We ran PET-OMat-S (machine-learned potential) on WV2RuO10 (space group No. 31) (+1% biaxial strain in the (001) plane) and found that its volume per atom is 16.9 Å3/atom.